DFT results

[DFT (r2SCAN)] La2Bi2Ti3O12 in Fmm2: Kurtz–Perry effective second-harmonic generation coefficient dKP = 2.26 pm/V, max. d_SHG (all polarizations parallel) = 3.80 pm/V, Miller δ = 0.021 pm/V
[DFT (r2SCAN)] PdLaSbO₆ in P312: Kurtz–Perry effective second-harmonic generation coefficient dKP = 7.72 pm/V, max. d_SHG (all polarizations parallel) = 11.2 pm/V, Miller δ = 0.125 pm/V